{"formula": "CuTe2I", "sg": "P21/c, #14", "xc": "r2SCAN+D4", "shear elastic modulus [GPa]": 11, "Young modulus [GPa]": 28}
{"formula": "sarcopside ferrous phosphate", "xc": "r2SCAN+U", "mass density [g/cm3]": 3.91, "signed distance to the hull of all other phases (positive above) [meV atom⁻¹]": -26, "experiment": "density = 3.94 g/cm³ (sarcopside, calculated from X-ray cell)"}